Simulation summary

Crystal  Symmetry  Case  Method  Long-time d-shell moment in the paramagnet (maximum over sites) [μ_B]  max. instantaneous d moment [μ_B]
FePdNi4  P-3m1  1 + 1 superlattice  PBEsol+DMFT  2.108  2.526